Simulation summary

adsorbate-free Mo (110) facet, surface Mo atom (bonded to 10 Mo, and to Mo of the adsorbate; level with the adsorbate-free surface's top heavy atom; one of 2 alike) beside reacted MoCl5 (split into ClMo (on Mo) and 4 × Cl (on Mo)), coverage 0.89 per nm² by r2SCAN+rVV10 (remark: other products may be lower) => lower end of the Mo–Mo bond-length range 2.66 angstrom, maximum bond distance r<sub>max</sub>(Mo–Mo) 3.16 angstrom, distance from Mo to the bonded Mo atom of the adsorbate 2.44 angstrom